Calculated properties

We ran vdW-DF-cx on monoclinic ordered Sr₁.₅Ca₀.₅Si₀.₅Ge₀.₅O₄ (space group C2) (remark: doubtful: it includes the strain energy of another functional's geometry) and found that its energy of mixing from Sr4SiGeO8 and Ca4SiGeO8 in the F222 structure is 8.382 meV/atom.